Calculations on the reaction SiCl2(g) + Cl* → SiCl3* (insertion in a surface bond) at a surface Si atom on Cl-covered Si(001)-2×1, strained by −1.5% in its plane (2.29 nm² cell) with transition-state theory on ωB97M-V//r²SCAN+rVV10 with a CCSD(T) cluster correction (remark: not checked against measurements) yield a log₁₀ of the first-order rate constant for reaction from the adsorbed state, in s⁻¹, at 800 °C of 8.7.